{"formula": "Ag2Cu2TiSe4", "sg": "I-42m", "case": "on the lattice of Ag2Cu2TiS4", "xc": "DFT-r2SCAN", "frequency of the lowest Γ-point optical mode (negative values denote imaginary frequencies) [cm⁻¹]": 22.94}
{"formula": "trigonal Ge₂SSe₂Te", "sg": "No. 156", "xc": "DFT (LDA)", "mean atomic volume [Å^3/atom]": 21.6}
{"formula": "CdZnO2", "sg": "I-42d", "xc": "DFT-PBEsol", "frequency of the lowest Γ-point optical mode (negative values denote imaginary frequencies) [cm⁻¹]": 85.88, "average lattice thermal conductivity at 300 K [W/mK]": 11.82, "basal-plane (⊥ c) lattice thermal conductivity at T = 300 K [W/mK]": 12.08, "c-axis lattice thermal conductivity at 300 K [W/mK]": 11.31, "average κL at 300 K (isotopically pure) [W/mK]": 12.29}
{"formula": "tetragonal ordered Sr₀.₈Ca₀.₂Te", "sg": "No. 139", "xc": "DFT-PBEsol", "C13 [GPa]": 10.97, "C33 [GPa]": 87.87, "C44 [GPa]": 15.33, "Poisson's ratio from the Hill-averaged bulk and shear moduli": 0.245, "aggregate compressional wave velocity VP [km/s]": 3.694, "polycrystalline transverse sound velocity [km/s]": 2.145}